Calculated properties

We ran GFN1-xTB (tight binding) on W4S3Se4Te (space group No. 8) (-0.8% uniaxial strain along [010]) (remark: doubtful) and found that its mean electron effective mass is 0.60 electron masses.

We ran optB88-vdW on CsSrCl3 (cesium strontium chloride) (space group No. 8) (+1.5% uniaxial strain along [100], other dimensions held) (remark: doubtful) and found that its mean electron effective mass is 0.41 electron masses.

We ran DFT-PBE on yavapaiite-type BaSnP2O8 (-4.5% uniaxial strain along [010]) and found that its mean electron effective mass is 0.69 electron masses.

We ran DFT-r2SCAN on In3P2As (space group I-4m2) (+0.8% biaxial strain in the (100) plane) and found that its mean electron effective mass is 0.05 electron masses.

We ran r2SCAN+rVV10 on ScPb2TaO6 (space group No. 25) and found that its mean electron effective mass is 0.33 electron masses.

We ran DFT-PBEsol on W3MoS8 (space group No. 187) (remark: doubtful) and found that its mean electron effective mass is 0.66 electron masses.

We ran revPBE+D3(BJ) on Cd3Zn2S4Se (space group No. 160) and found that its mean electron effective mass is 0.13 electron masses.

When MgO (space group Fm-3m) (+3% biaxial strain in the (001) plane) is calculated with DFT-r2SCAN, the mean electron effective mass is 0.35 electron masses.

When LaBiAl2O6 (space group No. 121) is calculated with DFT-r2SCAN, the mean electron effective mass is 0.31 electron masses.

When Y3In5N8 (space group No. 35) (+2.4% biaxial strain in the (001) plane) is calculated with GLLB-SC, the mean electron effective mass is 0.19 electron masses.

We ran DFT (LDA) on Zn2GaAl3O8 (space group Cm) (+1% uniaxial strain along [010]) and found that its mean electron effective mass is 0.30 electron masses.

We ran DFT-PBEsol on Na3CaBiSe4 (space group No. 215) and found that its mean electron effective mass is 0.59 electron masses.